DFT results

Q: What does r2SCAN give for Cu2ZnO4 (space group I4_1/amd)?
A: The net magnetic moment μ is 0.00 Bohr magnetons per atom.

Task: estimate the r2SCAN result for tetragonal tungstia (space group P4/ncc).
Answer: net magnetic moment μ 0.00 Bohr magnetons per atom